Calculated properties

Task: estimate the r2SCAN+rVV10 result for C13H15N3O2 (No. 2).
Answer: C24 -2.3 GPa, C25 -2.1 GPa, C26 -0.6 GPa, C34 -11.5 GPa, C35 -9.3 GPa and C36 2.6 GPa